Relaxed structures from a DFT study of As on Ga's site at the Ga core of the perfect 60° dislocation in GaP (F-43m)

They can include metastable forms and reference structures, such as a clean host or a free molecule. Learned potentials proposed many of the starting structures, and made any amorphous part.

The defect in the dipole's cell (AsGa287P288), relaxed in r2SCAN:
576
Lattice="18.2202 -18.9769 -0.8794 21.7806 18.9769 0.4988 0 0 15.4207" pbc="T T T"
P 23.833 -0.382 -0.187
Ga 25.975 0.473 -0.209
P 22.123 -3.55 0.013
Ga 17.616 -2.767 -0.008
Ga 24.34 -2.74 0.02
P 20.066 -6.715 0.146
Ga 22.284 -5.923 0.13
P 15.467 -3.607 0.07
P 19.859 -16.207 0.18
Ga 15.492 -15.417 0.218
Ga 22.148 -15.41 0.185
P 22.3 -13.036 0.214
Ga 24.572 -12.275 0.236
Ga 17.861 -12.248 0.234
P 17.902 -9.886 0.239
P 24.62 -9.877 0.216
Ga 20.119 -9.084 0.201
P 26.878 -6.644 0.198
Ga 15.631 -5.954 0.2
P 29.168 -3.289 0.189
P 15.643 -13.059 0.286
Ga 26.874 -9.069 0.259
Ga 29.132 -5.755 0.263
P 10.662 -0.667 0.265
Ga 13.52 -9.123 0.35
P 13.465 -6.796 0.355
Ga 11.186 -2.936 0.381
P 11.321 -9.899 0.471
Ga 31.635 -2.641 0.456
Ga 9.105 -6.14 0.58
P 38.9 -0.417 0.618
Ga 34.589 0.419 0.638
P 6.883 -6.796 0.684
P 9.096 -3.851 0.702
P 32.292 -0.327 0.666
Ga 4.986 -2.748 0.838
P 35.043 2.76 0.759
Ga 30.89 3.828 0.893
Ga 33.116 6.768 0.905
P 5.527 -0.43 1.029
Ga 7.874 0.298 1.041
Ga 1.181 0.425 1
P 30.884 6.115 1.009
P 8.492 2.632 1.106
Ga 28.667 9.866 1.115
P 28.689 3.093 1.157
Ga 10.911 3.32 1.236
P 10.879 5.777 1.217
P 13.13 9.088 1.24
P 26.448 9.155 1.236
P 24.3 5.971 1.349
Ga 13.122 6.662 1.291
Ga 26.446 6.843 1.288
P 19.867 9.084 1.34
Ga 15.385 9.88 1.308
Ga 22.08 9.895 1.32
P 15.45 12.272 1.306
P 22.143 12.254 1.337
Ga 17.721 13.039 1.349
Ga 24.359 13.074 1.299
P 15.62 2.729 1.424
Ga 24.435 3.632 1.449
P 17.687 5.916 1.373
Ga 19.9 6.719 1.377
P 17.92 15.407 1.399
P 24.536 15.427 1.37
Ga 20.207 16.218 1.411
P 13.863 -0.511 1.504
P 22.302 2.758 1.483
Ga 17.832 3.546 1.458
Ga 16.011 0.371 1.608
P 20.52 -0.417 1.704
Ga 22.684 0.412 1.709
P 27.147 -0.33 1.751
P 18.757 -3.569 1.941
Ga 20.943 -2.765 1.913
Ga 29.067 0.881 1.86
P 25.574 -3.5 1.992
Ga 14.346 -2.811 1.979
Ga 27.834 -2.655 2.05
P 16.538 -16.228 2.132
Ga 18.787 -15.403 2.11
Ga 21.192 -12.242 2.14
P 21.241 -9.869 2.131
Ga 23.482 -9.084 2.133
P 16.743 -6.74 2.128
P 23.447 -6.7 2.074
Ga 18.933 -5.929 2.066
Ga 25.684 -5.889 2.102
P 18.95 -13.038 2.154
Ga 14.594 -12.241 2.229
P 27.995 -9.913 2.205
Ga 16.806 -9.092 2.172
P 30.265 -6.612 2.219
P 14.61 -9.901 2.263
Ga 12.371 -6.033 2.3
Ga 32.556 -5.886 2.349
P 12.256 -3.715 2.289
Ga 10.226 -9.159 2.425
P 32.719 -3.5 2.392
P 10.2 -6.856 2.484
Ga 35.068 -2.752 2.452
Ga 5.845 -5.971 2.639
P 35.59 -0.418 2.558
Ga 37.875 0.405 2.555
Ga 31.369 0.7 2.589
P 5.934 -3.633 2.739
Ga 8.146 -2.973 2.67
Ga 34.089 3.645 2.709
P 31.876 2.974 2.795
P 34.169 5.971 2.812
P 2.219 -0.397 2.918
P 8.764 -0.705 2.994
Ga 4.509 0.413 2.954
P 5.019 2.752 2.988
Ga 7.369 3.476 3.028
Ga 29.799 6.841 2.973
P 29.77 9.146 3.026
Ga 27.602 3.799 3.131
P 7.466 5.876 3.05
Ga 9.749 6.63 3.124
Ga 12.006 9.928 3.148
P 12.17 2.612 3.203
P 14.298 5.889 3.242
P 27.595 6.102 3.16
P 16.515 9.08 3.245
P 23.174 9.106 3.244
Ga 25.365 9.933 3.181
P 25.408 12.267 3.214
Ga 12.619 0.241 3.321
Ga 14.405 3.498 3.31
P 21.021 5.929 3.314
Ga 16.535 6.698 3.287
Ga 23.203 6.755 3.284
Ga 18.753 9.872 3.267
P 18.824 12.241 3.274
Ga 21.063 13.047 3.274
P 21.266 15.408 3.327
Ga 23.513 16.243 3.313
P 18.996 2.752 3.412
P 25.547 2.812 3.358
Ga 21.179 3.569 3.4
P 17.194 -0.423 3.583
Ga 19.367 0.398 3.595
P 23.855 -0.405 3.669
Ga 25.989 0.488 3.65
Ga 17.618 -2.765 3.848
P 15.469 -3.605 3.925
P 22.122 -3.558 3.869
Ga 24.339 -2.751 3.882
P 19.866 -16.206 4.026
Ga 22.151 -15.408 4.035
P 20.066 -6.717 4.002
Ga 22.284 -5.927 3.987
P 29.166 -3.287 4.045
Ga 15.504 -15.416 4.072
P 15.65 -13.057 4.142
P 22.3 -13.035 4.067
Ga 24.573 -12.273 4.09
Ga 17.866 -12.247 4.09
P 17.905 -9.885 4.094
P 24.621 -9.875 4.071
Ga 20.121 -9.084 4.057
Ga 26.875 -9.068 4.114
P 26.878 -6.642 4.053
Ga 15.634 -5.952 4.056
Ga 29.132 -5.753 4.118
P 10.661 -0.661 4.121
Ga 13.525 -9.121 4.207
P 13.469 -6.793 4.211
Ga 11.186 -2.929 4.238
P 11.327 -9.898 4.329
Ga 31.625 -2.627 4.306
Ga 9.107 -6.131 4.439
P 6.883 -6.782 4.545
P 38.921 -0.421 4.463
P 32.233 -0.298 4.496
Ga 34.56 0.428 4.483
P 9.096 -3.844 4.559
P 35.057 2.763 4.616
Ga 4.985 -2.75 4.694
Ga 30.909 3.806 4.779
Ga 33.119 6.766 4.766
P 5.524 -0.43 4.886
Ga 7.872 0.297 4.898
Ga 1.193 0.425 4.85
P 30.894 6.102 4.868
P 8.491 2.631 4.963
P 28.761 2.984 4.953
Ga 28.665 9.884 4.979
Ga 10.91 3.32 5.092
P 10.878 5.777 5.074
Ga 13.121 6.661 5.147
Ga 26.481 6.835 5.101
P 13.129 9.088 5.097
P 26.452 9.152 5.088
P 17.685 5.918 5.231
P 24.327 5.96 5.194
Ga 19.898 6.719 5.236
P 19.867 9.085 5.198
Ga 15.386 9.874 5.163
Ga 22.081 9.897 5.178
P 15.453 12.263 5.158
P 22.143 12.256 5.195
Ga 17.723 13.034 5.203
Ga 24.359 13.075 5.16
P 17.927 15.4 5.25
P 24.535 15.428 5.229
P 15.619 2.73 5.279
P 22.305 2.756 5.342
Ga 17.831 3.547 5.315
Ga 24.448 3.608 5.285
Ga 20.213 16.215 5.263
P 13.862 -0.511 5.359
Ga 16.01 0.371 5.462
P 20.537 -0.415 5.56
P 27.168 -0.323 5.622
Ga 22.71 0.411 5.565
P 18.76 -3.567 5.797
P 25.578 -3.501 5.849
Ga 14.346 -2.81 5.834
Ga 20.947 -2.764 5.769
P 23.448 -6.699 5.93
Ga 18.936 -5.928 5.922
Ga 27.836 -2.644 5.911
Ga 29.09 0.87 5.877
P 16.568 -16.229 5.974
Ga 18.806 -15.4 5.959
P 18.956 -13.036 6.009
Ga 21.196 -12.24 5.996
P 21.243 -9.868 5.987
Ga 16.81 -9.09 6.028
Ga 23.483 -9.082 5.989
P 16.746 -6.738 5.984
Ga 25.685 -5.886 5.959
Ga 14.601 -12.239 6.087
P 14.615 -9.899 6.119
P 27.994 -9.91 6.06
P 30.264 -6.608 6.075
P 12.256 -3.714 6.144
Ga 12.372 -6.032 6.155
Ga 32.558 -5.89 6.195
P 32.727 -3.509 6.226
Ga 10.227 -9.159 6.279
P 10.201 -6.855 6.339
Ga 35.074 -2.754 6.298
P 35.616 -0.423 6.376
Ga 37.892 0.405 6.391
Ga 5.844 -5.968 6.5
Ga 8.145 -2.972 6.528
Ga 31.4 0.685 6.498
P 5.933 -3.631 6.598
Ga 34.116 3.643 6.574
P 31.916 2.963 6.667
P 34.179 5.971 6.67
P 2.212 -0.394 6.78
Ga 4.505 0.413 6.812
P 5.014 2.753 6.845
Ga 29.802 6.835 6.825
P 8.764 -0.705 6.851
Ga 7.365 3.477 6.884
Ga 27.668 3.768 6.892
P 7.464 5.876 6.905
P 29.773 9.143 6.879
P 27.605 6.078 6.984
Ga 9.748 6.631 6.98
Ga 12.004 9.932 7.004
Ga 25.372 9.92 7.035
P 12.171 2.612 7.059
P 14.298 5.889 7.099
Ga 16.534 6.699 7.144
Ga 23.218 6.748 7.122
P 16.514 9.082 7.103
P 23.178 9.101 7.097
Ga 18.753 9.873 7.124
P 18.822 12.244 7.133
P 25.411 12.259 7.071
Ga 21.061 13.051 7.131
Ga 12.619 0.24 7.177
P 25.586 2.815 7.196
Ga 14.406 3.497 7.167
P 21.03 5.927 7.165
P 21.262 15.412 7.188
Ga 23.51 16.245 7.172
P 18.995 2.751 7.267
Ga 21.179 3.565 7.252
P 17.193 -0.424 7.435
Ga 19.366 0.397 7.443
P 23.884 -0.395 7.534
Ga 26.03 0.494 7.541
P 22.127 -3.553 7.724
Ga 17.617 -2.765 7.702
Ga 24.345 -2.742 7.739
Ga 22.286 -5.923 7.842
P 15.469 -3.605 7.78
P 19.857 -16.204 7.889
Ga 15.55 -15.414 7.916
Ga 22.146 -15.409 7.895
P 22.3 -13.034 7.924
Ga 24.572 -12.272 7.946
Ga 17.871 -12.243 7.946
P 24.622 -9.873 7.927
Ga 20.123 -9.082 7.913
P 20.069 -6.715 7.858
P 26.881 -6.637 7.91
Ga 15.634 -5.952 7.911
P 29.175 -3.275 7.903
P 15.658 -13.055 7.999
P 17.908 -9.882 7.951
Ga 26.875 -9.064 7.97
Ga 29.132 -5.74 7.974
P 10.661 -0.663 7.977
Ga 13.526 -9.12 8.061
P 13.469 -6.793 8.066
Ga 11.185 -2.932 8.094
Ga 31.647 -2.653 8.147
P 11.33 -9.897 8.183
Ga 9.106 -6.136 8.294
P 32.367 -0.37 8.304
P 38.895 -0.412 8.329
Ga 34.636 0.409 8.32
P 6.883 -6.791 8.402
P 9.096 -3.848 8.415
P 35.131 2.747 8.447
Ga 4.984 -2.748 8.551
Ga 30.913 3.803 8.624
Ga 33.121 6.768 8.62
P 5.524 -0.43 8.742
Ga 1.177 0.428 8.711
P 30.9 6.102 8.722
Ga 7.872 0.298 8.754
P 8.49 2.632 8.818
P 28.748 3.03 8.776
Ga 28.667 9.872 8.832
Ga 10.909 3.32 8.947
P 10.878 5.778 8.928
Ga 26.494 6.798 8.939
P 26.46 9.124 8.941
P 24.329 5.956 9.042
Ga 13.121 6.663 9.002
P 13.128 9.09 8.952
Ga 15.383 9.882 9.02
Ga 22.083 9.894 9.029
P 15.447 12.275 9.017
P 22.143 12.253 9.05
Ga 24.361 13.069 9.014
P 15.622 2.729 9.136
Ga 24.462 3.607 9.115
P 17.689 5.917 9.085
Ga 19.904 6.717 9.085
P 19.869 9.084 9.052
Ga 17.718 13.042 9.06
P 17.917 15.411 9.111
P 24.535 15.424 9.085
Ga 20.203 16.223 9.122
P 13.863 -0.513 9.214
P 22.314 2.755 9.189
Ga 17.836 3.545 9.172
Ga 16.011 0.37 9.316
P 20.526 -0.418 9.408
Ga 22.696 0.407 9.407
P 27.238 -0.268 9.521
Ga 20.944 -2.766 9.621
P 18.757 -3.57 9.651
P 25.589 -3.484 9.703
Ga 14.345 -2.813 9.69
Ga 18.793 -15.401 9.828
P 21.245 -9.867 9.843
Ga 23.485 -9.079 9.844
P 16.743 -6.74 9.839
P 23.452 -6.695 9.785
Ga 18.933 -5.929 9.777
Ga 25.689 -5.873 9.813
Ga 27.844 -2.594 9.762
P 16.548 -16.226 9.854
P 18.955 -13.037 9.868
Ga 14.6 -12.236 9.942
Ga 21.195 -12.24 9.853
P 27.995 -9.91 9.915
Ga 16.808 -9.091 9.884
P 30.263 -6.606 9.93
Ga 29.132 1.011 9.943
P 14.613 -9.9 9.974
Ga 12.37 -6.038 10.011
P 12.255 -3.718 9.999
Ga 10.224 -9.167 10.133
Ga 32.553 -5.879 10.062
P 32.712 -3.493 10.106
P 10.2 -6.862 10.195
Ga 35.06 -2.747 10.164
Ga 31.45 0.621 10.205
P 35.584 -0.413 10.276
Ga 37.869 0.409 10.271
Ga 5.843 -5.972 10.352
Ga 8.144 -2.974 10.383
P 32.041 2.902 10.415
Ga 34.189 3.646 10.383
P 5.932 -3.634 10.453
P 34.182 5.968 10.521
P 2.211 -0.394 10.633
P 8.763 -0.707 10.706
Ga 4.503 0.414 10.666
P 5.014 2.754 10.7
Ga 7.365 3.477 10.739
Ga 27.638 3.781 10.711
Ga 29.8 6.823 10.674
P 29.772 9.131 10.736
P 7.465 5.877 10.761
Ga 9.748 6.632 10.835
P 12.17 2.611 10.914
P 27.599 6.078 10.87
P 23.179 9.1 10.95
Ga 12.004 9.934 10.859
Ga 25.377 9.904 10.884
P 25.413 12.247 10.925
Ga 12.618 0.239 11.031
Ga 14.404 3.497 11.021
P 14.298 5.889 10.952
P 21.031 5.926 11.018
Ga 16.535 6.7 10.996
Ga 23.217 6.749 10.964
P 16.514 9.083 10.956
Ga 18.752 9.874 10.976
P 18.821 12.244 10.985
Ga 21.061 13.05 10.984
P 21.26 15.412 11.04
Ga 23.509 16.245 11.024
P 19.008 2.751 11.125
P 25.57 2.817 11.054
Ga 21.197 3.565 11.105
P 17.191 -0.428 11.29
Ga 19.364 0.395 11.296
Ga 25.973 0.477 11.341
P 23.837 -0.403 11.38
P 15.464 -3.614 11.636
P 22.12 -3.559 11.577
Ga 17.614 -2.771 11.557
Ga 24.335 -2.746 11.583
P 19.86 -16.205 11.747
P 20.065 -6.719 11.712
Ga 22.282 -5.928 11.695
Ga 15.507 -15.419 11.798
Ga 22.147 -15.408 11.751
P 22.3 -13.035 11.78
Ga 24.572 -12.273 11.802
Ga 17.865 -12.248 11.802
P 17.904 -9.886 11.806
P 24.621 -9.874 11.782
Ga 20.12 -9.085 11.768
Ga 26.874 -9.065 11.824
P 26.878 -6.639 11.764
Ga 15.625 -5.964 11.767
Ga 29.13 -5.742 11.828
P 29.164 -3.278 11.757
P 10.66 -0.665 11.832
P 15.65 -13.059 11.856
Ga 13.502 -9.148 11.916
P 13.457 -6.814 11.921
Ga 11.185 -2.934 11.948
P 11.301 -9.948 12.034
Ga 31.62 -2.614 12.024
P 28.986 2.39 11.993
Ga 9.105 -6.137 12.148
P 38.905 -0.417 12.185
P 32.227 -0.292 12.212
Ga 34.547 0.431 12.207
P 6.882 -6.791 12.256
P 9.095 -3.85 12.27
P 35.063 2.763 12.339
Ga 30.914 3.631 12.313
Ga 4.983 -2.749 12.404
Ga 33.064 6.703 12.468
P 5.522 -0.43 12.596
Ga 7.871 0.298 12.608
Ga 1.182 0.427 12.566
P 30.837 5.959 12.55
P 8.49 2.632 12.672
Ga 28.666 9.874 12.681
Ga 10.91 3.32 12.802
P 10.878 5.777 12.783
Ga 26.475 6.806 12.797
P 13.129 9.089 12.806
P 26.459 9.128 12.809
P 17.688 5.916 12.938
P 24.315 5.968 12.902
Ga 13.121 6.663 12.856
Ga 19.902 6.718 12.937
P 19.868 9.084 12.905
Ga 15.384 9.88 12.874
Ga 22.081 9.894 12.881
P 15.449 12.272 12.873
P 22.143 12.253 12.902
Ga 17.72 13.04 12.915
Ga 24.359 13.07 12.863
P 24.534 15.425 12.936
P 15.62 2.727 12.988
Ga 17.833 3.545 13.021
Ga 24.473 3.628 12.961
P 17.919 15.407 12.965
Ga 20.205 16.219 12.977
P 13.861 -0.516 13.069
P 22.33 2.762 13.061
Ga 16.009 0.368 13.17
P 20.518 -0.416 13.267
P 27.111 -0.353 13.337
Ga 22.682 0.413 13.258
P 18.756 -3.57 13.507
Ga 14.342 -2.817 13.544
Ga 20.943 -2.764 13.475
P 23.443 -6.705 13.64
Ga 18.931 -5.931 13.631
P 25.565 -3.512 13.556
Ga 27.82 -2.661 13.621
P 16.547 -16.23 13.71
Ga 18.792 -15.403 13.682
P 18.952 -13.039 13.723
Ga 21.193 -12.243 13.708
P 21.24 -9.871 13.698
Ga 16.801 -9.096 13.737
Ga 23.48 -9.087 13.7
P 16.741 -6.744 13.694
Ga 25.678 -5.895 13.669
Ga 29.024 0.839 13.664
Ga 14.584 -12.248 13.792
P 14.604 -9.908 13.829
P 27.995 -9.911 13.77
P 30.264 -6.608 13.783
Ga 12.363 -6.048 13.863
Ga 32.555 -5.88 13.913
P 12.252 -3.726 13.853
Ga 10.21 -9.188 13.982
P 10.191 -6.879 14.046
P 32.718 -3.494 13.951
Ga 35.065 -2.748 14.017
P 35.585 -0.414 14.114
Ga 37.87 0.404 14.117
Ga 5.844 -5.969 14.206
Ga 8.145 -2.973 14.237
Ga 31.371 0.674 14.225
P 5.933 -3.632 14.306
P 31.832 2.959 14.342
Ga 34.056 3.634 14.273
P 34.156 5.96 14.376
P 2.213 -0.396 14.488
Ga 4.505 0.413 14.522
Ga 29.788 6.774 14.507
P 8.765 -0.706 14.56
P 5.015 2.753 14.556
Ga 7.366 3.477 14.594
As 27.69 3.746 14.592
P 7.465 5.876 14.616
P 29.753 9.093 14.577
Ga 9.749 6.631 14.69
Ga 12.005 9.932 14.713
Ga 25.366 9.924 14.739
P 12.171 2.61 14.768
P 14.299 5.889 14.807
P 27.543 6.079 14.77
Ga 23.207 6.754 14.831
P 16.515 9.082 14.811
P 23.174 9.104 14.806
Ga 18.753 9.873 14.831
P 18.822 12.243 14.84
P 25.409 12.26 14.777
Ga 21.062 13.048 14.839
Ga 12.62 0.239 14.887
P 25.583 2.854 14.948
Ga 14.405 3.496 14.875
P 21.024 5.929 14.875
Ga 16.536 6.699 14.851
P 21.262 15.41 14.895
Ga 23.51 16.244 14.878
P 18.997 2.751 14.976
Ga 21.179 3.569 14.958
P 17.189 -0.425 15.147
Ga 19.361 0.397 15.155
